Calculations on the reaction OH(surface) + 1/2 F2(g) → F(surface) + 1/2 O2(g) + 1/2 H2(g) on OH-covered am-Al2O3 in a rearranged geometry, with 5.4 × 10¹⁴ OH/cm² replaced by F (1.11 nm² cell) with rev-vdW-DF2//r2SCAN+rVV10 (remark: not checked against measurements; a rebuilt layer, which a real surface needn't reach; one patch of a glass that a learned potential made) yield an integral reaction energy at this coverage, averaged from zero coverage of -0.65 eV.
Calculations on bismuth-doped SiGe (F-43m) with a dopant concentration of 7.3×10²⁰ atoms/cm³ (3.12% of the germanium replaced) (ordered alloy, periodic array of neutral dopants, at the undoped r2SCAN lattice, no spin-orbit coupling) with r²SCAN (remark: not checked against measurements) yield a doping-induced valence band edge shift (aligned at the host cores) of -0.028 eV, a band-unfolding weight of the VBM state of 99 %, a Bi character of the VBM of 2.5 %, a CBM shift upon doping, with host-core alignment of -0.078 eV, a remaining spectral weight at the bottom of the conduction band of 92 % and a Bi contribution to the conduction band minimum of 5.5 %.
Calculations on an O atom (bonded to 3 Ga; 2.86 Å from the defect) at an O vacancy holding one H (charge +1; as H on metal; the missing O was bonded to 3 Ga; nearest metals Ga at 1.7 Å, Ga at 1.9 Å, Ga at 2.1 Å, Ga at 3.3 Å and Ga at 3.4 Å) in amorphous Ga2O3 with LAK on r2SCAN geometries (remark: such values missed their lab check; a learned potential made the glass) yield a C_Q (e²qQ/h) of ¹⁷O of 6.12 MHz.
Calculations on the gas-phase dissociative ionization e⁻ + RhF6 → RhF5 + F⁺ + 2 e⁻ with ωB97M-V//ωB97X-D3(BJ) (remark: not checked against measurements; far from the other functionals) yield a 0 K thermochemical limit for the reaction of 19.03 eV.
With r2SCAN with half a core hole, we obtain for an O atom (of a hydroxyl; neighbours Zn at 1.92 Å (which has 4 O), In at 2.18 Å (5 O); H at 0.990 Å; 0.99 Å from the defect) at interstitial H (charge +1; as a hydroxyl; nearest metals Zn at 2.4 Å, In at 2.5 Å, Ga at 2.5 Å, Ga at 2.5 Å and Zn at 2.6 Å) in amorphous oxide with a metal composition of In:Ga:Zn = 2:1:2 (1 eV broadening, energy scale calibrated to ZnO's measured peak) (remark: such values missed their lab check; a learned potential made the glass) an E_onset (O K-edge, σ = 0.25 Mb) of 533.78 eV, a normalized first moment of the O K-edge XAS spectrum over 528–548 eV of 539.84 eV and an E_peak of the O K-edge absorption (single peak) of 539.2 eV.
Calculations on Si3N4 (P63/m) (β-Si3N4-type structure, in tension along [10-10], other stresses relaxed) with r²SCAN yield a true stress in tension at 15% strain of 51.0 GPa, a true stress in tension at 17.5% strain of 57.3 GPa, a true stress in tension at 20% strain of 61.7 GPa, a true stress in tension at 21.2% strain of 62.7 GPa, a true stress in tension at 21.6% strain of 62.8 GPa and a true stress in tension at 21.9% strain of 62.7 GPa.
Calculations on Hf0.5Zr0.5O2 (polar orthorhombic Pca2₁) doped with Pb on 3.12% of the cation sublattice and charge-balanced by vacancies on 1.56% of O sites (stress-free, one quasi-random Zr16Hf15PbO63 cell, single domain, axis 1 the long one and 3 along the polarization as counted from fluorite) with LDA (remark: not checked against measurements) yield a stiffness matrix element C44 of 87 GPa, a stiffness matrix element C55 of 91 GPa and a stiffness matrix element C66 of 124 GPa.
Calculations on interstitial Ti in zinc-blende GaAs (F-43m) with HSE06 (remark: a lower state may be missing; this method missed its lab check on levels) yield an emission bandwidth at 300 K for electron capture by a center of charge +2 of 0.20 eV.